First-principles data

crystal & space group & functional & DOS(E$_F$) [per eV per atom] \\
\hline
Ta$_2$PtTe$_6$ & C2/m, monoclinic & r²SCAN+rVV10 & 0.49 \\